{"compound": "bare CoSi2(111), ending in a Si-Co-Si trilayer", "system": "surface Si atom (bonded to 3 Co and 3 Si, and to Cl of the adsorbate; level with the adsorbate-free surface's top heavy atom) beside reacted Si2Cl6 (split into Cl5Si2 (on Co) and Cl (on Co and Si)), coverage 0.91 per nm²", "method": "r2SCAN+rVV10", "remark": "other products may be lower", "min. Si-Co bond distance [Å]": 2.21, "Si-Co bond length (max) [Å]": 2.33, "smallest bonded Si–Si distance [Å]": 2.58, "largest bond length d(Si–Si) [Å]": 2.61, "substrate–adsorbate bond distance d(Si–Cl) [Å]": 2.17}